Calculated properties

Rb3CuMg2Cl9 (C2/m) was studied in r2SCAN+rVV10 shifted to the HSE06 gap, where its refractive index at 589 nm (at 23° from c) equals 1.77, its refractive index at 589 nm (along b) equals 1.77 and its refractive index at 589 nm (at 25° from a) equals 1.85. Ca7Ge6 (Pnma) was studied in r2SCAN, where its mean Bader charge (Ca) equals 1.35 e and its mean Bader charge (Ge) equals -1.58 e. Within r2SCAN, HoRh6Ge4 (P-6m2) is found to have an interband ε2 (0.5 eV) of 40, an interband ε2 (0.75 eV) of 42, an interband ε2 (1 eV) of 36, an interband ε2 (1.25 eV) of 32, an interband ε2 (1.5 eV) of 26 and an interband ε2 (2 eV) of 20. Within r2SCAN, HoB4 (P4/mbm) is found to have a states at the Fermi level of 0.096 per eV per atom.